| compound | case | method | nearest-neighbor O-Al distance (shortest) [Å] | grain boundary expansion relative to the clean boundary, measured along the boundary normal [Å] |
|---|---|---|---|---|
| O-decorated Σ11 (113)[1-10] STGB of FCC Al | interstitial, 7.56 solute atoms per nm² | r2SCAN meta-GGA | 1.86 | 0.38 |